Relaxed structures from a DFT study of interstitial O near the interface of amorphous Al2O3 on amorphous In3GaZn2O8

They can include metastable forms and reference structures, such as a clean host or a free molecule. Learned potentials proposed many of the starting structures, and made any amorphous part.

A periodic cell (Al52Ga10In30O159Zn20, charge -1, net moment 1 μB), relaxed in r2SCAN:
271
Lattice="11 0 0 0 11 0 0 0 26.1985" pbc="T T T"
O 0.348 10.071 0.208
In 8.299 3.513 0.341
O 7.551 9.474 0.266
In 2.566 3.739 0.656
O 5.58 7.142 0.73
Zn 6.941 0.243 0.814
Zn 3.63 0.32 0.763
O 9.233 5.179 1.046
Ga 5.748 5.24 1.069
In 3.478 7.432 1.117
In 9.409 9.115 1.095
O 5.979 3.181 1.156
O 1.313 7.739 1.2
O 3.864 5.201 1.439
In 0.09 6.032 1.419
Zn 0.058 2.403 1.606
O 9.191 2.236 1.695
O 3.284 9.667 1.74
O 3.301 2.021 1.91
Zn 1.351 9.723 1.955
O 1.046 3.954 2.273
O 5.848 0.104 2.426
O 9.422 7.498 2.422
O 0.868 0.782 2.562
O 8.851 10.534 2.569
Zn 8.455 5.717 2.732
In 5.335 2.116 2.792
O 6.525 5.584 2.8
O 3.932 7.253 3.181
Zn 4.136 5.183 3.434
Ga 10.326 0.096 3.506
Ga 2.344 1.538 3.463
Zn 8.866 2.729 3.51
O 0.558 6.495 3.617
O 0.23 9.435 3.615
In 4.288 9.446 3.569
O 7.165 1.965 3.935
O 9.442 4.492 4.027
Ga 10.188 7.726 4.119
In 7.266 10.694 4.138
O 4.708 3.511 4.211
O 6.157 8.913 4.21
O 3.538 0.359 4.271
In 0.647 4.418 4.311
Zn 2.301 7.11 4.283
O 10.049 1.512 4.595
In 6.42 6.875 4.576
O 2.652 5.281 4.825
O 1.781 2.574 4.878
O 8.543 7.117 5.017
O 2.935 8.713 5.207
Zn 1.179 9.494 5.337
In 6.315 2.876 5.623
O 8.846 10.16 5.557
O 6.859 4.988 5.703
O 10.855 8.091 5.893
Zn 4.293 0.512 6.038
O 6.323 0.482 5.953
In 8.968 4.971 6.071
In 3.145 3.892 6.199
O 5.118 6.89 6.234
O 0.123 4.828 6.306
In 9.18 1.037 6.462
Zn 1.176 1.595 6.503
O 4.52 2.378 6.616
O 8.129 2.936 6.745
In 8.887 8.397 6.834
O 1.119 10.664 6.815
Zn 0.399 6.55 7.059
In 3.871 8.232 7.098
Zn 5.851 5.477 7.322
O 10.613 2.024 7.487
O 9.376 6.411 7.65
O 4.277 10.287 7.579
O 2.132 2.818 7.727
O 1.784 7.74 7.849
O 7.136 8.698 7.91
In 6.436 10.74 7.948
O 4.169 4.721 8.085
Ga 0.905 9.444 8.147
O 8.366 0.523 8.349
In 4.006 2.563 8.707
O 10.157 9.126 8.749
In 7.779 2.765 8.843
O 5.953 1.698 8.879
O 6.827 4.835 8.928
In 0.386 3.014 9.09
Zn 8.648 5.592 9.248
O 4.369 7.984 9.185
O 9.446 3.846 9.699
O 1.794 9.672 9.739
Zn 2.302 7.529 9.828
In 6.545 8.153 9.846
In 3.954 10.101 9.805
O 3.279 1.091 10.028
In 9.272 0.058 10.142
In 4.846 5.208 10.074
O 6.087 10.198 10.088
O 10.858 1.327 10.338
Ga 10.169 8.036 10.309
O 1.864 3.684 10.375
O 8.501 7.209 10.379
Zn 1.489 0.411 10.611
O 0.543 6.885 10.582
O 4.66 3.246 10.701
O 7.969 1.654 10.831
Zn 5.978 1.524 10.87
O 3.212 6.281 11.065
O 6.01 6.559 11.176
Ga 3.043 2.663 11.546
O 9.881 9.513 11.479
In 9.208 2.952 11.844
In 1.451 5.253 11.802
O 3.582 9.405 11.775
Zn 7.862 6.4 12.115
O 2.067 1.215 12.311
In 4.44 7.522 12.298
O 10.869 3.944 12.404
O 5.336 1.292 12.64
O 7.948 4.544 12.562
O 2.884 3.985 12.838
O 6.104 8.682 12.78
Zn 5.326 10.41 13.064
O 9.967 1.406 13.253
Ga 9.918 8.981 13.268
O 8.664 7.609 13.432
In 2.382 9.623 13.467
Ga 0.782 1.474 13.559
O 0.624 8.395 13.657
O 0.915 5.669 13.941
O 3.308 7.712 13.995
Al 10.967 4.226 14.126
Ga 5.92 2.049 14.193
O 5.684 3.901 14.219
Al 7.527 4.237 14.253
O 3.852 10.896 14.279
Zn 3.825 4.367 14.365
O 7.726 2.454 14.459
O 1.055 10.919 14.533
In 7.154 8.593 14.562
O 0.923 2.877 14.743
O 6.673 10.656 14.661
O 9.418 9.901 14.812
Al 0.754 7.103 14.863
O 9.451 4.545 14.968
In 9.119 1.052 15.175
O 7.272 5.717 15.326
O 4.036 5.752 15.818
O 10.21 7.274 15.797
Al 3.585 7.56 15.761
Al 8.967 5.993 15.914
O 5.58 7.705 15.875
O 5.366 1.651 15.981
O 2.96 9.394 15.989
O 1.897 6.861 16.158
Al 1.603 10.583 16.156
Al 6.283 0.158 16.284
O 3.006 3.515 16.299
Al 5.756 5.876 16.346
Al 9.741 8.957 16.308
Al 1.212 2.635 16.521
O 8.051 8.45 16.594
O 10.37 2.083 16.684
Al 2.354 5.194 16.698
O 7.947 0.395 16.867
O 2.005 1.097 16.901
Al 4.555 2.891 16.979
O 0.652 4.329 17.042
O 0.231 9.743 16.99
O 5.716 4.233 17.226
O 5.505 9.915 17.255
Al 9.774 3.602 17.405
Al 6.471 8.303 17.449
O 8.891 5.191 17.492
Al 3.837 9.498 17.551
O 8.024 2.931 17.831
O 3.887 7.77 17.791
O 6.605 6.454 17.927
Al 7.258 4.518 18.099
Al 7.947 1.289 18.376
O 2.554 5.379 18.444
O 2.631 10.3 18.45
O 4.17 2.069 18.47
Al 0.855 9.671 18.738
Al 2.527 1.139 18.777
O 1.416 2.604 18.812
Al 2.777 7.053 18.964
O 6.44 0.688 19.106
Al 1.135 4.416 19.103
O 1.32 8.01 19.123
O 10.168 3.517 19.195
O 6.821 8.639 19.169
O 10.169 9.148 19.343
O 9.277 0.921 19.483
O 0.033 5.768 19.484
O 0.765 0.271 19.606
Al 10.864 1.894 19.59
Al 7.205 6.915 19.646
O 7.498 4.813 19.851
Al 10.673 7.472 19.909
Al 5.049 1.637 19.985
Al 9.412 5.08 19.972
O 8.919 6.867 19.998
Al 6.329 10.135 20.131
Al 9.397 10.349 20.332
O 4.692 9.393 20.448
O 3.361 0.975 20.477
O 3.432 6.86 20.579
O 5.932 6.495 20.827
O 5.884 2.985 20.92
O 1.867 4.335 20.892
O 7.856 10.057 21.08
O 0.425 1.958 21.315
Al 6.132 4.769 21.301
O 5.665 0.522 21.396
Al 4.847 7.852 21.425
Al 0.906 0.231 21.521
Al 3.765 10.524 21.483
Al 2.925 5.564 21.641
O 0.129 7.484 21.63
O 2.044 9.86 21.565
O 9.793 4.669 21.651
O 10.336 10.473 21.797
Al 1.39 3.139 22.103
O 4.358 4.677 22.227
Al 6.46 1.88 22.254
Al 1.687 8.178 22.419
Al 0.072 5.797 22.529
O 6.137 8.51 22.499
O 8.137 2.285 22.742
O 3.544 8.238 22.68
Al 7.504 9.477 22.713
O 7.158 4.902 22.837
O 1.834 6.311 22.803
O 2.78 2.473 23.03
Al 8.799 4.118 23.022
O 0.627 4.08 23.331
O 4.003 10.936 23.285
O 1.034 0.47 23.443
Al 4.132 3.503 23.544
O 8.97 8.867 23.507
Al 10.402 9.959 23.462
O 5.581 2.482 23.685
O 7.062 10.986 23.683
O 9.794 5.932 23.771
Al 2.681 0.902 23.886
O 0.731 8.828 23.891
Al 8.376 1.271 24.224
Al 6.512 5.776 24.27
O 4.918 6.361 24.269
Al 4.11 7.873 24.277
Al 5.397 10.73 24.375
Al 9.195 7.373 24.475
O 9.817 0.293 24.577
O 9.344 3.472 24.635
O 7.511 7.105 24.929
Al 0.071 3.861 24.963
O 5.248 9.093 25.017
Al 0.533 0.608 25.336
O 3.992 3.402 25.322
O 2.756 7.987 25.389
O 2.356 0.612 25.556
Al 5.676 2.599 25.594
O 6.59 4.582 25.587
O 7.448 1.768 25.658
Al 0.992 8.402 25.652
O 5.174 0.778 25.806
O 0.462 2.331 25.849
O 10.242 7.758 25.837
Al 6.499 8.202 25.907
O 1.013 4.959 25.982

A periodic cell (Al52Ga10In30O159Zn20, charge -1, net moment 1 μB), relaxed in r2SCAN:
271
Lattice="11 0 0 0 11 0 0 0 26.1985" pbc="T T T"
O 7.549 9.477 0.233
O 0.349 10.071 0.187
In 8.241 3.531 0.396
In 2.562 3.746 0.635
O 5.543 7.163 0.612
Zn 6.964 0.248 0.813
Zn 3.62 0.344 0.777
O 9.226 5.2 0.99
Ga 5.732 5.272 1.038
O 5.983 3.197 1.139
In 3.467 7.459 1.101
In 9.404 9.11 1.078
O 1.313 7.735 1.15
O 3.856 5.221 1.409
In 0.099 6.022 1.42
Zn 0.053 2.419 1.618
O 9.183 2.254 1.706
O 3.277 9.677 1.73
O 3.294 2.043 1.907
Zn 1.341 9.726 1.952
O 1.037 3.986 2.256
O 5.857 0.123 2.413
O 9.445 7.497 2.404
O 0.865 0.796 2.561
O 8.856 10.534 2.558
O 6.529 5.632 2.742
Zn 8.462 5.734 2.709
In 5.338 2.129 2.79
O 3.933 7.266 3.16
Zn 4.135 5.195 3.42
Ga 10.324 0.099 3.514
Ga 2.344 1.546 3.473
Zn 8.872 2.733 3.536
O 0.568 6.511 3.607
O 0.241 9.443 3.622
In 4.283 9.458 3.571
O 7.164 1.972 3.941
O 9.441 4.514 4.007
Ga 10.195 7.736 4.119
O 4.716 3.529 4.201
O 6.16 8.93 4.198
In 7.266 10.71 4.152
O 3.561 0.38 4.27
In 0.648 4.434 4.314
Zn 2.309 7.125 4.29
O 10.046 1.513 4.611
In 6.422 6.89 4.571
O 2.654 5.291 4.813
O 1.775 2.583 4.889
O 8.545 7.136 5.011
O 2.943 8.723 5.216
Zn 1.178 9.502 5.367
In 6.317 2.885 5.633
O 8.851 10.175 5.572
O 6.853 4.998 5.689
O 10.856 8.1 5.897
Zn 4.314 0.516 6.047
O 6.347 0.507 5.997
In 8.96 4.999 6.062
In 3.141 3.912 6.204
O 0.111 4.842 6.309
O 5.148 6.922 6.255
In 9.164 1.05 6.489
Zn 1.187 1.598 6.531
O 4.512 2.389 6.624
O 8.139 2.96 6.76
In 8.88 8.421 6.85
O 1.192 10.661 6.858
Zn 0.386 6.568 7.074
In 3.869 8.239 7.115
Zn 5.864 5.491 7.329
O 10.628 1.962 7.546
O 4.304 10.3 7.609
O 2.115 2.868 7.748
O 9.36 6.435 7.655
O 1.773 7.757 7.889
O 7.149 8.763 7.975
In 6.434 10.784 8.021
O 4.162 4.738 8.088
Ga 0.902 9.465 8.201
O 8.357 0.573 8.415
In 3.997 2.575 8.71
O 10.152 9.145 8.781
In 7.787 2.792 8.864
O 6.815 4.852 8.945
O 5.94 1.726 8.955
In 0.372 3.064 9.096
O 4.358 7.989 9.215
Zn 8.638 5.615 9.257
O 9.45 3.881 9.729
Zn 2.265 7.513 9.845
O 1.774 9.689 9.824
In 3.907 10.123 9.79
In 6.541 8.123 9.872
O 3.227 1.115 10.006
In 4.784 5.277 10.062
In 9.247 0.096 10.224
Ga 10.14 8.06 10.345
O 6.037 10.158 10.253
O 10.815 1.41 10.434
O 1.781 3.773 10.444
O 8.488 7.197 10.428
Zn 1.454 0.478 10.632
O 4.595 3.31 10.733
O 0.524 6.928 10.665
O 7.95 1.727 10.909
Zn 5.968 1.845 10.97
O 3.187 6.347 11.128
O 6.001 6.524 11.228
O 9.863 9.515 11.537
Ga 2.958 2.764 11.565
In 9.286 2.976 11.876
In 1.415 5.349 11.931
O 3.706 9.505 11.875
Zn 7.866 6.359 12.172
O 2.091 1.265 12.338
In 4.485 7.505 12.377
Zn 5.577 10.378 12.391
O 10.815 4.1 12.547
O 5.372 1.22 12.682
O 7.99 4.516 12.693
O 6.202 8.652 12.785
O 2.88 4.073 12.873
O 10.006 1.425 13.324
Ga 9.916 8.905 13.312
In 2.372 9.572 13.437
O 8.671 7.541 13.502
Ga 0.815 1.487 13.611
O 0.629 8.391 13.742
O 3.336 7.716 14.04
Ga 6.021 1.913 14.249
O 5.695 3.785 14.247
O 0.929 5.717 14.161
Al 10.965 4.281 14.283
Al 7.486 4.199 14.351
Zn 3.865 4.316 14.403
O 7.763 2.428 14.611
In 7.2 8.689 14.585
O 1.251 10.939 14.562
O 0.983 2.911 14.748
O 9.332 9.883 14.77
O 6.587 10.729 14.785
O 3.889 10.235 15.003
Al 0.683 7.177 15.061
In 9.147 1.015 15.252
O 9.511 4.514 15.298
O 7.26 5.676 15.394
Al 3.658 7.582 15.831
O 5.125 1.597 15.905
O 4.05 5.761 15.86
O 5.554 7.737 15.886
O 3.039 9.431 15.915
Al 5.312 10.857 15.943
O 10.176 7.372 15.975
Al 8.893 6.138 16.088
O 3.012 3.556 16.298
O 1.946 6.977 16.267
Al 1.662 10.624 16.255
Al 5.762 5.862 16.411
Al 1.262 2.669 16.522
Al 9.53 9.298 16.51
O 7.997 8.301 16.587
O 10.474 2.082 16.666
Al 2.36 5.236 16.671
O 2.118 1.164 16.877
Al 4.521 2.877 16.972
O 0.678 4.369 17.014
O 0.275 9.783 16.969
O 8.631 10.905 17.037
Al 9.786 3.643 17.204
O 5.729 4.166 17.233
O 5.38 9.878 17.384
Al 6.435 8.299 17.458
O 8.8 5.156 17.621
O 8.046 2.719 17.667
O 6.497 6.482 17.95
O 3.846 7.762 17.889
Al 7.269 4.254 18.11
Al 8.043 1.049 18.268
O 2.575 10.294 18.304
O 2.543 5.324 18.434
Al 4.036 9.399 18.426
O 4.216 2.033 18.465
Al 0.825 9.663 18.7
Al 2.547 1.155 18.75
O 1.436 2.604 18.787
Al 2.675 6.978 18.948
Al 1.073 4.406 19.037
O 6.527 0.581 19.116
O 10.187 3.531 19.08
O 1.305 8.035 19.171
O 6.783 8.598 19.206
O 10.123 9.143 19.273
O 0.017 5.799 19.408
O 9.31 0.975 19.511
Al 10.863 1.911 19.529
O 0.76 0.255 19.578
Al 7.153 6.843 19.617
O 7.446 4.697 19.83
Al 9.393 5.061 19.846
Al 5.121 1.55 19.942
Al 10.615 7.472 19.883
O 8.867 6.829 19.966
O 4.519 9.384 20.175
Al 6.392 10.031 20.261
Al 9.479 10.403 20.298
O 3.362 0.926 20.424
O 3.404 6.821 20.548
O 5.913 6.419 20.838
O 1.804 4.357 20.881
O 5.9 2.85 20.959
O 7.967 10.186 21.077
O 0.427 1.954 21.274
Al 6.123 4.66 21.28
Al 4.809 7.79 21.308
O 5.589 0.385 21.357
Al 0.934 0.24 21.482
O 2.057 9.864 21.547
Al 3.78 10.518 21.488
O 9.796 4.675 21.561
Al 2.913 5.53 21.628
O 0.099 7.47 21.602
O 10.404 10.434 21.77
O 6.142 8.786 22.002
Al 1.358 3.142 22.078
O 4.338 4.607 22.181
Al 6.502 1.703 22.296
Al 1.665 8.186 22.374
Al 0.061 5.785 22.47
O 3.589 8.294 22.587
O 8.16 2.309 22.678
Al 7.525 9.581 22.665
O 7.155 4.872 22.802
O 1.838 6.333 22.778
Al 8.806 4.127 22.936
O 2.744 2.459 23.004
O 0.588 4.079 23.309
O 3.976 10.952 23.288
O 1.016 0.46 23.44
Al 4.134 3.436 23.498
O 8.945 8.91 23.49
Al 10.411 10.003 23.452
O 7.003 0.096 23.559
O 5.573 2.413 23.672
O 9.762 5.898 23.723
Al 2.65 0.904 23.884
O 0.719 8.824 23.855
O 4.961 6.435 24.07
Al 6.513 5.764 24.215
Al 4.104 7.908 24.21
Al 8.545 1.542 24.256
Al 9.203 7.378 24.417
Al 5.397 10.804 24.352
O 9.818 0.341 24.569
O 9.319 3.377 24.583
O 7.508 7.114 24.839
O 5.342 9.101 24.825
Al 0.049 3.86 24.951
O 3.99 3.402 25.283
O 2.779 8.038 25.344
Al 0.529 0.617 25.351
O 2.349 0.642 25.56
O 7.449 1.795 25.643
Al 5.671 2.597 25.578
O 6.56 4.603 25.554
Al 0.988 8.407 25.618
O 5.175 0.776 25.821
O 0.438 2.341 25.848
O 10.232 7.767 25.788
Al 6.513 8.216 25.829
O 1.001 4.962 25.951

A periodic cell (Al52Ga10In30O159Zn20, charge +2), relaxed in HSE06:
271
Lattice="11 0 0 0 11 0 0 0 26.1985" pbc="T T T"
O 0.307 10.067 0.222
O 7.542 9.466 0.272
In 8.239 3.477 0.453
O 5.541 7.192 0.635
In 2.594 3.759 0.689
Zn 6.886 0.21 0.805
Zn 3.574 0.349 0.766
O 9.262 5.126 1.031
Ga 5.756 5.314 1.058
In 3.47 7.471 1.093
O 1.324 7.717 1.134
In 9.388 9.103 1.107
O 6.012 3.166 1.172
O 3.893 5.22 1.439
In 0.106 6.018 1.403
Zn 0.075 2.397 1.63
O 3.281 9.681 1.745
O 9.207 2.219 1.761
O 3.324 2.024 1.94
Zn 1.346 9.715 1.942
O 1.087 3.937 2.289
O 9.503 7.463 2.388
O 5.874 0.102 2.469
O 0.892 0.79 2.621
Zn 8.497 5.702 2.723
O 8.899 10.474 2.665
In 5.369 2.106 2.808
O 6.552 5.662 2.774
O 3.976 7.281 3.141
Zn 4.19 5.176 3.429
Ga 2.387 1.52 3.5
In 4.346 9.47 3.536
Ga 10.372 0.086 3.566
Zn 8.937 2.663 3.599
O 0.631 6.479 3.594
O 0.282 9.423 3.622
O 7.195 1.934 3.966
O 9.493 4.47 4.018
Ga 10.262 7.71 4.087
O 4.755 3.493 4.238
In 7.324 10.705 4.204
O 3.608 0.363 4.31
In 0.703 4.43 4.311
Zn 2.385 7.101 4.279
O 6.189 8.958 4.253
In 6.487 6.925 4.573
O 10.085 1.448 4.733
O 2.711 5.267 4.839
O 1.814 2.556 4.923
O 8.594 7.128 4.975
O 3.045 8.702 5.215
Zn 1.275 9.463 5.31
In 6.384 2.838 5.643
O 6.909 4.939 5.685
O 8.873 10.179 5.689
O 10.934 8.06 5.85
In 9.005 4.979 6.016
Zn 4.399 0.481 6.071
O 6.44 0.524 6.08
In 3.203 3.825 6.146
O 0.147 4.772 6.319
O 5.265 6.958 6.279
Zn 1.218 1.558 6.548
In 9.235 0.985 6.641
O 4.578 2.362 6.657
O 8.225 2.896 6.788
In 8.968 8.397 6.833
O 1.32 10.618 6.803
Zn 0.44 6.533 7.009
In 3.969 8.285 7.097
Zn 5.881 5.439 7.263
O 9.369 6.403 7.558
O 4.381 10.335 7.688
O 10.749 1.733 7.77
O 2.162 2.854 7.776
O 1.891 7.685 7.808
O 7.218 8.799 7.925
O 4.205 4.698 8.053
Ga 1 9.372 8.083
In 6.534 10.805 8.084
O 10.302 8.936 8.594
O 8.428 0.627 8.692
In 4.026 2.545 8.71
In 7.767 2.801 8.832
O 6.854 4.802 8.906
O 5.936 1.712 9.013
In 0.419 3.104 9.082
Zn 8.573 5.746 9.145
O 4.37 8.031 9.201
O 9.512 4.016 9.603
Zn 2.309 7.431 9.743
O 1.891 9.671 9.71
In 6.565 8.174 9.756
In 3.996 10.127 9.875
In 4.834 5.272 9.963
O 3.198 1.195 10.213
Ga 10.201 8.1 10.267
O 6.089 10.165 10.254
Zn 1.439 0.355 10.434
O 8.525 7.274 10.375
O 1.723 3.783 10.505
O 0.559 6.91 10.609
In 9.187 0.397 10.677
O 10.994 1.497 10.75
O 4.608 3.358 10.722
Zn 5.947 1.825 11.001
O 7.928 2.114 10.966
O 3.217 6.268 11.047
O 6.009 6.585 10.999
O 9.971 9.583 11.364
Ga 2.999 2.805 11.524
In 8.938 3.785 11.612
In 1.439 5.372 11.895
O 3.781 9.511 11.984
Zn 7.794 6.934 12.233
In 4.53 7.444 12.231
O 1.972 1.288 12.57
O 10.688 3.634 12.599
O 5.399 1.197 12.697
O 7.808 5.024 12.69
Ga 0.118 1.802 12.796
O 6.261 8.434 12.8
Zn 5.59 10.287 12.755
O 2.762 3.981 12.933
O 9.757 0.561 13.007
Ga 9.963 9.496 13.302
O 8.786 8.033 13.497
In 2.5 9.266 13.592
O 0.587 5.716 13.776
O 0.566 8.545 13.786
O 2.486 1.009 13.871
O 3.438 7.415 13.927
Ga 6.024 1.992 14.216
O 5.744 3.837 14.209
Al 7.53 4.312 14.31
O 1.587 0.032 14.359
O 7.834 2.461 14.373
Al 10.929 4.175 14.422
Zn 3.905 4.325 14.37
O 0.307 2.387 14.609
In 7.162 8.552 14.693
O 6.38 10.486 14.667
Al 0.596 7.101 14.839
O 9.298 4.558 14.982
O 9.534 10.064 15.069
In 9.206 1.114 15.231
O 7.228 5.76 15.414
O 3.093 9.34 15.643
Al 3.608 7.578 15.803
O 5.29 1.573 15.918
O 4.028 5.739 15.87
O 10.148 7.223 15.896
Al 8.917 5.945 16.028
O 1.878 6.851 16.004
O 5.592 7.683 15.98
O 3.035 3.445 16.13
O 0.713 4.333 16.163
Al 6.143 0.055 16.304
Al 1.075 2.542 16.287
Al 1.93 10.452 16.342
Al 5.718 5.871 16.418
Al 9.792 8.939 16.396
Al 2.326 5.144 16.506
O 8.075 8.477 16.696
O 7.792 0.459 16.808
O 1.953 1.126 16.83
O 10.293 2.1 16.86
Al 4.521 2.845 16.925
O 0.382 9.661 16.929
O 5.663 4.197 17.232
O 5.476 9.829 17.39
Al 6.516 8.268 17.522
Al 9.466 3.434 17.585
O 8.811 5.083 17.57
O 3.765 7.726 17.827
O 7.83 2.861 18.007
O 6.574 6.394 18.014
Al 7.124 4.5 18.2
O 2.612 10.273 18.159
O 2.336 5.279 18.292
Al 4.075 9.365 18.346
Al 7.819 1.169 18.407
O 4.151 2.038 18.432
Al 2.484 1.18 18.686
O 1.36 2.659 18.732
Al 0.837 9.626 18.68
Al 2.634 6.91 18.9
O 6.375 0.566 19.192
O 10.137 3.507 19.232
O 1.296 7.997 19.161
O 10.138 9.119 19.247
Al 1.129 4.371 19.282
O 6.748 8.542 19.276
O 9.288 0.878 19.368
O 0.803 0.249 19.503
Al 10.852 1.852 19.503
O 0.013 5.74 19.48
Al 7.165 6.83 19.746
O 7.449 4.798 19.933
Al 10.639 7.455 19.914
Al 5.011 1.571 19.976
Al 9.381 5.072 19.997
O 8.896 6.841 20.009
O 4.457 9.371 20.137
Al 6.306 10.002 20.325
Al 9.427 10.349 20.264
O 3.286 0.923 20.387
O 3.384 6.728 20.491
O 5.877 6.42 20.916
O 5.857 2.863 20.977
O 1.859 4.302 20.952
O 7.92 10.219 21.067
O 0.437 1.933 21.233
Al 4.756 7.79 21.272
O 5.492 0.402 21.398
Al 6.079 4.664 21.381
Al 0.93 0.218 21.457
O 2.04 9.839 21.533
Al 3.743 10.528 21.472
O 0.099 7.454 21.628
O 9.793 4.668 21.662
Al 2.923 5.534 21.699
O 10.386 10.425 21.711
O 6.091 8.834 21.951
Al 1.336 3.088 22.141
Al 6.46 1.701 22.32
O 4.326 4.6 22.264
Al 1.642 8.176 22.399
Al 0.05 5.781 22.558
O 3.558 8.221 22.568
O 8.121 2.317 22.703
Al 7.489 9.593 22.662
O 1.816 6.317 22.812
O 7.134 4.871 22.871
O 2.732 2.429 23.045
Al 8.774 4.12 23.013
O 3.921 10.903 23.293
O 0.976 0.454 23.4
O 0.583 4.054 23.353
Al 10.389 10.01 23.412
O 8.92 8.913 23.457
O 6.968 0.099 23.55
Al 4.11 3.409 23.562
O 5.545 2.389 23.711
O 9.758 5.905 23.789
Al 2.604 0.858 23.885
O 0.692 8.837 23.859
O 4.949 6.437 24.136
Al 4.094 7.911 24.21
Al 8.522 1.538 24.269
Al 6.5 5.772 24.278
Al 5.361 10.811 24.337
Al 9.189 7.404 24.429
O 9.794 0.326 24.546
O 9.304 3.358 24.62
O 7.499 7.135 24.849
O 5.345 9.105 24.801
Al 0.039 3.824 24.995
O 3.991 3.379 25.34
O 2.771 8.069 25.342
Al 0.479 0.59 25.359
O 2.295 0.591 25.551
Al 5.665 2.571 25.62
O 6.577 4.629 25.627
Al 0.971 8.42 25.623
O 7.435 1.777 25.663
O 5.156 0.75 25.836
O 10.216 7.79 25.798
Al 6.5 8.23 25.828
O 0.4 2.298 25.867
O 1.012 4.909 25.993
